DFT results

At the LAK on r²SCAN geometries level, an H atom (neighbours Zn at 1.73 Å (which has 3 O), In at 2.14 Å (5 O), In at 2.23 Å (5 O); nearest O at 2.67 and 2.71 Å) at an O vacancy holding one H (charge +1; as H on metal; the missing O was bonded to 3 In and 1 Zn; nearest metals Zn at 2.0 Å, In at 2.2 Å, In at 2.2 Å, In at 2.7 Å and Zn at 3.3 Å) in non-crystalline In-Zn oxide of metal composition In:Zn = 1:1 (remark: such values missed their lab check, which had only other elements; a learned potential made the glass) shows a quadrupole coupling C_Q of ²H of 0.034 MHz and a field-gradient asymmetry η of 0.62.

At the DD-RSH-CAM level, a Be-on-In substitution in c-In2O3 (24d Wyckoff site with 6 oxygen neighbors, average site–O distance 2.19 Å) shows a distance from the Be atom to its nearest neighbour, O (charge +3) of 1.60 Å, a displacement of the Be atom from the lattice site (charge +3) of 0.91 Å, a distance from the Be atom to its nearest neighbour, O (charge +2) of 1.65 Å, a displacement of the Be atom from the lattice site (charge +2) of 0.73 Å, a distance from the Be atom to its nearest neighbour, O (charge +1) of 1.64 Å and a displacement of the Be atom from the lattice site (charge +1) of 0.61 Å.